{"compound": "Ba2ScSbO6", "space_group": "Fm-3m", "system": "W substituting for Sb", "method": "r2SCAN with HSE06 band edges", "donor level (+1/0) above Ev [eV]": 3.94, "donor level (+1/0) below Ec [eV]": 1.40, "acceptor level (0/-1) above Ev [eV]": 4.33, "acceptor level (0/-1) below Ec [eV]": 1.01, "double acceptor level (-1/-2) above Ev [eV]": 4.71, "double acceptor level (-1/-2) below Ec [eV]": 0.63}
{"compound": "Ba4Bi2O", "space_group": "I4mm", "system": "H interstitial", "method": "r2SCAN+rVV10 with HSE06 band edges", "transition level (+1/-1) above Ev [eV]": 0.36}
{"compound": "zircon-type ScVO4", "space_group": "I41/amd", "system": "interstitial vanadium", "method": "r2SCAN with HSE06 band edges", "remark": "further charges may be stable", "triple donor level (+3/+2) above Ev [eV]": 2.42}
{"compound": "Hg2P2O7·2H2O", "space_group": "P-1", "system": "Ag substituting for Hg, 2i site at (0.19, 0.23, 0.02)", "method": "DD-RSH-CAM", "donor level (+1/0) above Ev [eV]": 0.89}
{"compound": "Ba3MgSb2O9", "space_group": "P63/mmc", "system": "Ni substituting for Mg", "method": "r2SCAN with HSE06 band edges", "transition level (0/-2) above Ev [eV]": 4.42, "transition level (0/-2) below Ec [eV]": 0.40}
{"compound": "AuAsO4", "space_group": "C2/c", "system": "W substituting for As", "method": "r2SCAN with HSE06 band edges", "donor level (+1/0) above Ev [eV]": 2.35, "donor level (+1/0) below Ec [eV]": 1.36, "acceptor level (0/-1) above Ev [eV]": 3.20, "acceptor level (0/-1) below Ec [eV]": 0.52}
{"compound": "Ti2Ni2AlBi", "space_group": "I-42d", "system": "vacancy on the Ni sublattice", "method": "hybrid DFT (HSE06)", "double donor level (+2/+1) above Ev [eV]": 0.14, "double donor level (+2/+1) below Ec [eV]": 0.52, "donor level (+1/0) above Ev [eV]": 0.29, "donor level (+1/0) below Ec [eV]": 0.37}
{"compound": "scheelite LaNbO4", "system": "La antisite on the Nb site", "method": "r2SCAN with HSE06 band edges", "remark": "further charges may be stable", "double acceptor level (-1/-2) above Ev [eV]": 1.35, "double acceptor level (-1/-2) below Ec [eV]": 4.42}
{"compound": "CsNbB2O6", "space_group": "Pmn21", "system": "Ti substituting for Nb", "method": "r2SCAN with HSE06 band edges", "acceptor level (0/-1) above Ev [eV]": 1.48, "acceptor level (0/-1) below Ec [eV]": 3.33}
{"compound": "amorphous LaAlO3", "system": "Bi on La's site, mean over sites", "method": "DFT (r2SCAN)", "remark": "the same calculation in HSE06 failed its lab check; a learned potential made the glass", "donor level (+1/0) above Ev [eV]": 0.14, "acceptor level (0/-1) above Ev [eV]": 3.25}
{"compound": "a-TiO2", "system": "Pd substituting for Ti, site-averaged", "method": "DFT (r2SCAN)", "remark": "the same calculation in HSE06 failed its lab check; a learned potential made the glass", "double acceptor level (-1/-2) above Ev [eV]": 1.53, "triple acceptor level (-2/-3) above Ev [eV]": 2.63, "transition level (-3/-4) above Ev [eV]": 2.88}
{"compound": "Ba2InSbO6", "space_group": "Fm-3m", "system": "K on Ba's site", "method": "DD-RSH-CAM", "remark": "further charges may be stable", "donor level (+1/0) above Ev [eV]": 1.19, "donor level (+1/0) below Ec [eV]": 2.68}
{"compound": "Hf2RuPdBi2", "space_group": "I-42d", "system": "vacancy on the Hf sublattice", "method": "hybrid DFT (HSE06)", "remark": "further charges may be stable", "double acceptor level (-1/-2) above Ev [eV]": 0.07, "double acceptor level (-1/-2) below Ec [eV]": 0.48, "triple acceptor level (-2/-3) above Ev [eV]": 0.38, "triple acceptor level (-2/-3) below Ec [eV]": 0.17, "transition level (-3/-4) above Ev [eV]": 0.42, "transition level (-3/-4) below Ec [eV]": 0.13}
{"compound": "chalcopyrite CuInTe2", "system": "Sn substituting for In", "method": "hybrid DFT (HSE06)", "donor level (+1/0) above Ev [eV]": 0.67, "donor level (+1/0) below Ec [eV]": 0.35, "acceptor level (0/-1) above Ev [eV]": 0.97, "acceptor level (0/-1) below Ec [eV]": 0.05}
{"compound": "SrZn2As2", "space_group": "P-3m1", "system": "Zn antisite on the As site", "method": "hybrid DFT (HSE06)", "double donor level (+2/+1) above Ev [eV]": 0.06, "double donor level (+2/+1) below Ec [eV]": 1.08, "donor level (+1/0) above Ev [eV]": 0.43, "donor level (+1/0) below Ec [eV]": 0.71, "acceptor level (0/-1) above Ev [eV]": 0.62, "acceptor level (0/-1) below Ec [eV]": 0.53}
{"compound": "β-SiB3", "system": "N substituting for Si, 8i site at (0.23, 0.25, 0.56)", "method": "DD-RSH-CAM", "remark": "further charges may be stable", "acceptor level (0/-1) above Ev [eV]": 1.11, "acceptor level (0/-1) below Ec [eV]": 1.03}
{"compound": "CuSbS3", "space_group": "R-3", "system": "W substituting for Sb", "method": "DD-RSH-CAM", "donor level (+1/0) above Ev [eV]": 0.63, "donor level (+1/0) below Ec [eV]": 0.48}
{"compound": "α-Al2O3", "space_group": "R-3c", "system": "Re substituting for Al", "method": "r2SCAN with HSE06 band edges", "transition level (+4/+3) above Ev [eV]": 0.87, "transition level (+4/+3) below Ec [eV]": 7.23, "triple donor level (+3/+2) above Ev [eV]": 1.44, "triple donor level (+3/+2) below Ec [eV]": 6.65, "double donor level (+2/+1) above Ev [eV]": 2.23, "double donor level (+2/+1) below Ec [eV]": 5.87}
{"compound": "Mg2AsN3", "space_group": "Cmc21", "system": "vanadium substituting for Mg", "method": "r2SCAN with HSE06 band edges", "triple donor level (+3/+2) above Ev [eV]": 0.38}
{"compound": "CuGePS", "space_group": "R3m", "system": "F substituting for S", "method": "hybrid DFT (HSE06)", "transition level (+1/-1) above Ev [eV]": 0.46, "transition level (+1/-1) below Ec [eV]": 0.19}
{"compound": "RhSbS3", "space_group": "Pnma", "system": "S antisite on the Sb site", "method": "DD-RSH-CAM", "remark": "further charges may be stable", "transition level (+1/-1) above Ev [eV]": 0.09, "transition level (+1/-1) below Ec [eV]": 1.08}
{"compound": "ZnInGaO4", "space_group": "R3m", "system": "Gd substituting for Zn", "method": "r2SCAN with HSE06 band edges", "remark": "further charges may be stable; 4f levels left out", "donor level (+1/0) above Ev [eV]": 2.98, "donor level (+1/0) below Ec [eV]": 0.03}
{"compound": "PtSi3As2", "space_group": "P1", "system": "O on As's site, site 1a at 0.94 0.56 0.59", "method": "hybrid DFT (HSE06)", "donor level (+1/0) above Ev [eV]": 0.29, "donor level (+1/0) below Ec [eV]": 0.47, "acceptor level (0/-1) above Ev [eV]": 0.69, "acceptor level (0/-1) below Ec [eV]": 0.07}
{"compound": "CaP4O11", "space_group": "Cmce", "system": "vacancy on the O sublattice, Wyckoff position 16g (0.13, 0.15, 0.6)", "method": "DD-RSH-CAM", "remark": "further charges may be stable", "transition level (+2/0) above Ev [eV]": 3.68, "transition level (+2/0) below Ec [eV]": 7.15}